Crystal & Space group & Case & Theory & Result \\
\hline
ordered Ti₅Ge₁.₅Si₁.₅ & P6̄2m & Ni substituting for Si, 1-in-6 replacement & HISS & N(E) within ~0.4 eV of EF 0.417 states/eV per atom \\
BaVF₆(112̄0) & R3̄ & 3.7 Å thick film & GGA-PBEsol & magnetic moment per atom 0.12 μB/atom \\
Ir₃CuZn₄ & I4/mmm & - & PET-MAD-S 1.6 (machine-learned potential) & volume per atom 13.3 Å³ per atom \\
Nb2Rh2InSb & I-42d & (110) surface, 8.7 Å film & GGA-PBEsol & electron work function 4.27 eV \\
BaAg₂Zn₂(100) & I4/mmm & 7.1 Å thick film & TM & electron work function 3.23 eV \\
HgZn₂Te₃(112̄0) & P3m1 & 8.8 Å thick film & DFT-LDA & E_vac − E_CBM 3.95 eV \\
Y2Pt3PdGa2 & P3m1 & - & r²SCAN & a-axis lattice constant 4.349 Å; unit-cell parameter c 9.106 Å \\
FeSb₂O₆ & - & (100)-oriented film, thickness ~9 Å, Se replacing the outermost O atoms & GGA-PBEsol & magnetic moment per atom 0.44 μB/atom \\
PtGaAl₄ & Fddd & neutral Al on the Ga site, 24-atom supercell & r2SCAN+SOC & N(E) within ~0.4 eV of EF 0.230 states/eV per atom \\
Pd₃S(100) & Cmcm & 3.7 Å thick film & GGA-PBEsol & surface energy 1.62 J/m2 \\
Mg₂TaN₃ & C2/m & - & optPBE-vdW & enthalpy of formation -1.28 eV atom⁻¹ \\
GdCoC & P4₂/mmc & - & MVS & N(E) within ~0.4 eV of EF 0.531 states/eV per atom; spin polarization around the Fermi energy -36.72 %; highest spin magnetic moment among all atomic sites 6.744 μB \\